rutile GeO2:H (P42/mnm) with H_O on 2.08% of O sites, 1.5×10²¹ cm⁻³ (periodic dopants in charge state q = 0, undoped lattice parameters from r2SCAN) was studied in r²SCAN (remark: not checked against measurements), where its shift of the Fermi level relative to the conduction band edge due to spin-orbit coupling (rigid-band undoped host, same electron count) equals 0.000 eV. Within r²SCAN, Ti_Ga-substituted α-Ga2O3 (R-3c) at an Ti fraction of 1.56% on the Ga site, 6.5×10²⁰ cm⁻³ (periodic array of neutral dopants, at the undoped r2SCAN lattice, site symmetry 1) (remark: not checked against measurements; another form is close in energy, and other methods may prefer it; dopant states pin the Fermi level, so the carrier count is an estimate) is found to have a shift of the Fermi level relative to the conduction band edge due to spin-orbit coupling (rigid-band undoped host, same electron count) of 0.000 eV. rutile GeO2 (P42/mnm) with W on 2.08% of the Ge sites (7.5×10²⁰ cm⁻³) (periodic array of neutral dopants, at the undoped r2SCAN lattice, site symmetry mmm) was studied in r²SCAN (remark: not checked against measurements; another form is close in energy, and other methods may prefer it; dopant states pin the Fermi level, so the carrier count is an estimate), where its shift of the Fermi level relative to the conduction band edge due to spin-orbit coupling (rigid-band undoped host, same electron count) equals 0.000 eV. β-Ga2O3:Ta (C2/m, [Ta] = 9.5×10²⁰ cm⁻³, on 2.5% of Ga sites) (ordered neutral dopant array, site with 6 oxygen neighbours, undoped r2SCAN cell, site symmetry m) was studied in r²SCAN (remark: not checked against measurements), where its shift of the Fermi level relative to the conduction band edge due to spin-orbit coupling (rigid-band undoped host, same electron count) equals 0.000 eV.